With r2SCAN+rVV10, we obtain for Sn(110) on a Nb$_2$Se(001) substrate, coincidence cell 3 a work per unit area to separate the interface into two free surfaces of 0.920 J m⁻², a shortest distance across the interface of 2.88 Å and a work function of Sn minus that of Nb$_2$Se of 0.873 eV. With r2SCAN+rVV10, we obtain for SrNb$_2$O$_6$(010) on a Cu$_2$SnS$_3$(010) substrate, coincidence cell 2 a work per unit area to separate the interface into two free surfaces of 0.710 J m⁻², a shortest distance across the interface of 2.04 Å and an interfacial dipole of -0.289 eV. Calculations on InSe(0001) [P6$_3$/mmc] on an AlGaN$_2$(010) [wurtzite (10-10)] substrate with r2SCAN+rVV10 yield a work per unit area to separate the interface into two free surfaces of 0.363 J m⁻², a shortest distance across the interface of 2.94 Å and an interfacial dipole of -0.356 eV. Calculations on Cmcm Gd3NbO7(111) on C2/m In2Ge2O7(010) with r2SCAN+rVV10 yield a work per unit area to separate the interface into two free surfaces of 2.06 J m⁻² and a shortest distance across the interface of 2.08 Å. With r2SCAN+rVV10, we obtain for Bi$_2$O$_2$Se(103) on an AgAlS$_2$(101) substrate a work per unit area to separate the interface into two free surfaces of 0.930 J m⁻², a shortest distance across the interface of 1.75 Å and an interfacial dipole of -1.81 eV. With r2SCAN+rVV10, we obtain for P63/mmc MoTe2(0001) on R-3m RbPrSe2(10-14) a work per unit area to separate the interface into two free surfaces of 0.326 J m⁻², a shortest distance across the interface of 3.69 Å and an interfacial dipole of 0.255 eV. Calculations on NdRhO$_3$(100) on a GdScO$_3$(100) substrate with r2SCAN+rVV10 yield a work per unit area to separate the interface into two free surfaces of 3.55 J m⁻², a shortest distance across the interface of 2.07 Å and an interfacial dipole of -0.0618 eV. With r2SCAN+rVV10, we obtain for an AgMg(110) coating on ZrO$_2$(110) (polar orthorhombic hafnia structure) (remark: this method failed a lab check: a work of adhesion's change between two substrates) a reversible work per unit area to separate the interface into two free surfaces of 1.47 J m⁻². Calculations on Re(10$\bar{1}$0) on a Te$_3$SeO$_8$(001) substrate with r2SCAN+rVV10 (remark: this method failed a lab check: work of separation) yield a work per unit area to separate the interface into two free surfaces of 2.69 J m⁻². Calculations on Si$_2$CN$_4$(100) on a ScAlN$_2$(110) [wurtzite (10-10)] substrate with r2SCAN+rVV10 yield a work per unit area to separate the interface into two free surfaces of 2.50 J m⁻², a shortest distance across the interface of 1.69 Å and an interfacial dipole of 1.68 eV. Calculations on CoSi$_2$(111) on a Zn$_2$SnO$_4$(001) [spinel (100)] substrate with r2SCAN+rVV10 (remark: this method failed a lab check: work of separation) yield a work per unit area to separate the interface into two free surfaces of 2.27 J m⁻². With r2SCAN+rVV10, we obtain for Fm-3m Cs2TeBr6(111) on Fm-3m PbSe(111) a work per unit area to separate the interface into two free surfaces of 0.219 J m⁻², a shortest distance across the interface of 3.37 Å and an interfacial dipole of -0.0121 eV. Calculations on tetragonal GeO$_2$(100) on a LiZnN(110) substrate with r2SCAN+rVV10 yield a work per unit area to separate the interface into two free surfaces of 0.709 J m⁻², a shortest distance across the interface of 1.83 Å and an interfacial dipole of 1.82 eV. With r2SCAN+rVV10, we obtain for a Cu(111) coating on MgCO$_3$(10$\bar{1}$4) (calcite type) (remark: this method failed a lab check: a work of adhesion's change between two substrates) a reversible work per unit area to separate the interface into two free surfaces of 0.520 J m⁻², a work of adhesion W$_{ad}$ (at most 2γ_metal) of 0.524 J m⁻² and a θ$_c$ of 136 °. Calculations on Mo$_3$Al$_2$C(100) on a Fe$_2$B(001) substrate with r2SCAN+rVV10 yield a work per unit area to separate the interface into two free surfaces of 4.43 J m⁻², a shortest distance across the interface of 1.57 Å and a work function of Mo$_3$Al$_2$C minus that of Fe$_2$B of -1.13 eV. With r2SCAN+rVV10, we obtain for Mo(100) on a MoSi$_2$(001) substrate a work per unit area to separate the interface into two free surfaces of 5.54 J m⁻², a shortest distance across the interface of 2.68 Å and a work function of Mo minus that of MoSi$_2$ of -0.688 eV. Calculations on RuAl(110) on a PbSe(100) substrate with r2SCAN+rVV10 (remark: this method failed a lab check: work of separation) yield a work per unit area to separate the interface into two free surfaces of 1.66 J m⁻². With r2SCAN+rVV10, we obtain for Fm-3m NaF(100) on Pm-3m CsHgF3(100) a work per unit area to separate the interface into two free surfaces of 0.810 J m⁻², a shortest distance across the interface of 2.34 Å and an interfacial dipole of -0.511 eV. With r2SCAN+rVV10, we obtain for BiCuS$_2$(001) on an InTaO$_4$(11$\bar{1}$) substrate a work per unit area to separate the interface into two free surfaces of 0.738 J m⁻², a shortest distance across the interface of 2.03 Å and an interfacial dipole of -0.187 eV. With r2SCAN+rVV10, we obtain for TaNi$_2$(001) on a TiC(100) substrate a work per unit area to separate the interface into two free surfaces of 4.56 J m⁻², a shortest distance across the interface of 1.87 Å and a work function of TaNi$_2$ minus that of TiC of 0.682 eV. Calculations on MgI$_2$(0001) on a Ge(111) substrate with r2SCAN+rVV10 yield a work per unit area to separate the interface into two free surfaces of 0.404 J m⁻², a shortest distance across the interface of 3.78 Å and an interfacial dipole of -0.437 eV. With r2SCAN+rVV10, we obtain for Mg(0001) on a ZrB$_2$(0001) substrate, coincidence cell 2 a work per unit area to separate the interface into two free surfaces of 4.39 J m⁻², a shortest distance across the interface of 2.49 Å and a work function of Mg minus that of ZrB$_2$ of -2.30 eV. With r2SCAN+rVV10, we obtain for P-43m Cu3TaSe4(110) on Pm-3m BaSnO3(110), fit 2 a work per unit area to separate the interface into two free surfaces of 1.05 J m⁻², a shortest distance across the interface of 1.94 Å and an interfacial dipole of 1.50 eV. Calculations on AuSn(10$\bar{1}$0) on a ZrRu(100) substrate, coincidence cell 3 with r2SCAN+rVV10 yield a work per unit area to separate the interface into two free surfaces of 2.93 J m⁻², a shortest distance across the interface of 2.63 Å and a work function of AuSn minus that of ZrRu of 0.321 eV. With r2SCAN+rVV10, we obtain for RuAl(110) on Sn-ended Zr2SnC(0001) (211 MAX structure) a reversible work per unit area to separate the interface into two free surfaces of 3.23 J m⁻², a work of adhesion W$_{ad}$ (at most 2γ_metal) of 3.23 J m⁻², a θ$_c$ of 78.8 ° and an equilibrium interface separation d$_{eq}$ of 2.33 Å. With r2SCAN+rVV10, we obtain for Fd-3m Ca2Ta2O7(110) on P2/c InTaO4(110) a work per unit area to separate the interface into two free surfaces of 1.33 J m⁻², a shortest distance across the interface of 1.99 Å and an interfacial dipole of -0.599 eV. With r2SCAN+rVV10, we obtain for LiF(100) on a SiGe(110) substrate a work per unit area to separate the interface into two free surfaces of 0.196 J m⁻², a shortest distance across the interface of 3.08 Å and an interfacial dipole of -0.257 eV. With r2SCAN+rVV10, we obtain for As(0001) on a MoSe$_2$(0001) substrate (remark: this method failed a lab check: work of separation) a work per unit area to separate the interface into two free surfaces of 0.297 J m⁻². Calculations on YH$_2$(111) on a Nb$_4$AlC$_3$(0001) substrate with r2SCAN+rVV10 yield a work per unit area to separate the interface into two free surfaces of 2.39 J m⁻², a shortest distance across the interface of 1.99 Å and a work function of YH$_2$ minus that of Nb$_4$AlC$_3$ of -1.64 eV. With r2SCAN+rVV10, we obtain for Ru(10$\bar{1}$0) on a ZnTe(110) substrate (remark: this method failed a lab check: work of separation) a work per unit area to separate the interface into two free surfaces of 1.95 J m⁻². Calculations on Pt(110) on a Pt$_3$Ge$_2$(101) substrate, coincidence cell 3 with r2SCAN+rVV10 yield a work per unit area to separate the interface into two free surfaces of 3.44 J m⁻², a shortest distance across the interface of 2.30 Å and a work function of Pt minus that of Pt$_3$Ge$_2$ of 0.546 eV. With r2SCAN+rVV10, we obtain for TaTe$_2$(20$\bar{1}$) on a Bi$_2$Ru$_2$O$_7$(111) substrate a work per unit area to separate the interface into two free surfaces of 0.744 J m⁻², a shortest distance across the interface of 2.78 Å and a work function of TaTe$_2$ minus that of Bi$_2$Ru$_2$O$_7$ of 1.23 eV.